CeBr3Cl (space group Imma) by r²SCAN => r2SCAN Eg w/o SOC 0.88 eV
rubidium potassium thallium fluoride Rb3KTl2F6 (space group C2/m) by r²SCAN => r2SCAN Eg w/o SOC 4.25 eV
scandium indium selenide ScInSe2 (space group R3m) by r²SCAN => r2SCAN Eg w/o SOC 0.09 eV
rubidium potassium sodium bromide RbK2NaBr4 (space group Cmcm) by r²SCAN => r2SCAN Eg w/o SOC 4.72 eV
Tl2PbHfS4 (space group C2/c) by r²SCAN => r2SCAN Eg w/o SOC 1.09 eV
SrBiCuTe3 (space group P21/m) by r²SCAN => r2SCAN Eg w/o SOC 0.80 eV
rubidium sodium osmium oxide RbNaOsO4 (space group I-4) by r²SCAN => r2SCAN Eg w/o SOC 1.48 eV
BaSi(PO4)2 (space group C2/m) by r²SCAN => r2SCAN Eg w/o SOC 6.22 eV
francium copper bromide FrCuBr2 (space group P42/m) by r²SCAN => r2SCAN Eg w/o SOC 2.21 eV
strontium cadmium chloride SrCd2Cl6 (space group P-31m) by r²SCAN => r2SCAN Eg w/o SOC 4.59 eV
C9H10N2S2 (space group P-1) by r²SCAN => r2SCAN Eg w/o SOC 2.41 eV
FrLiSO3·2H2O (space group Cm) by r²SCAN => r2SCAN Eg w/o SOC 4.71 eV
lanthanum thorium tantalum nitride LaThTaN4 (space group I4mm) by r²SCAN => r2SCAN Eg w/o SOC 0.45 eV
Lu2CI2 (space group R-3m) by r²SCAN => r2SCAN Eg w/o SOC 0.68 eV
Ba2OSe (space group Pmn21) by r²SCAN => r2SCAN Eg w/o SOC 2.35 eV
mercury molybdenum oxide Hg2Mo2O7 (space group P2/c) by r²SCAN => r2SCAN Eg w/o SOC 2.52 eV
zinc oxysulfate (space group P21/m) by r²SCAN => r2SCAN Eg w/o SOC 4.17 eV
CaSiAs2 (space group I-42d) by r²SCAN => r2SCAN Eg w/o SOC 1.25 eV
K2Mg2SeS2 (space group C2/m) by r²SCAN => r2SCAN Eg w/o SOC 2.34 eV
lithium calcium cerium sulfide Li2CaCeS4 (space group P2/m) by r²SCAN => r2SCAN Eg w/o SOC 1.18 eV
BaSr(CN2)Cl2 (space group Cm) by r²SCAN => r2SCAN Eg w/o SOC 4.53 eV
lead telluride (space group P63/mmc) by r²SCAN => r2SCAN Eg w/o SOC 0.42 eV; vs experimental value: PbTe (phase not stated): band gap 0.31 eV (300 K, at L point)
α-Bi2O2(SeO3) (space group Aem2) by r²SCAN => r2SCAN Eg w/o SOC 3.35 eV
Ba2NbO3N (space group Cmcm) by r²SCAN => r2SCAN Eg w/o SOC 0.98 eV
KIn(C2O4)2·4H2O (space group I41/a) by r²SCAN => r2SCAN Eg w/o SOC 4.12 eV
Na3SbO(PO4)2 (space group P212121) by r²SCAN => r2SCAN Eg w/o SOC 3.70 eV
rubidium potassium bismuth sulfide RbKBi2S4 (space group C2) by r²SCAN => r2SCAN Eg w/o SOC 1.85 eV
C13H12F2N2O4 (space group Pc) by r²SCAN => r2SCAN Eg w/o SOC 3.21 eV
C12H12F6N4Si (space group P-1) by r²SCAN => r2SCAN Eg w/o SOC 3.69 eV
Fr2MgH4 (space group I4/mmm) by r²SCAN => r2SCAN Eg w/o SOC 3.26 eV
BaLaCuS3 (space group Pnma) by r²SCAN => r2SCAN Eg w/o SOC 1.28 eV
Ba6PN2F3 (space group C2/m) by r²SCAN => r2SCAN Eg w/o SOC 1.28 eV